Computed values

We ran DFT (PBEsol) on atomic oxygen adsorbed on the (111) surface of iridium (Ir) [Fm-3m] ((332) stepped surface, unreconstructed, close-packed B-type step with triangular microfacet, terrace width 12.5 Å, O in the step hcp site, 8.1 Å of step per O, coordination 2 terrace Ir + 1 step-edge Ir) and found that its Δz above the unrelaxed step-edge atoms is 1.30 Å, its lateral offset from the unrelaxed step edge toward the lower terrace is -1.65 Å and its minimum O-Ir distance is 2.05 Å.
When the solute Ru on the (110) surface of W [Im-3m] (unreconstructed, with the step along [1-11], on the vicinal (5 4 -1) surface with terraces 11.6 Å wide, one Ru per 8.2 Å of step, with Ru in place of a step-edge W atom) is calculated with DFT (PBEsol), the Δz above the unrelaxed step-edge atoms is -0.24 Å, the lateral offset from the unrelaxed step edge toward the lower terrace is -0.15 Å and the minimum Ru-W distance is 2.48 Å.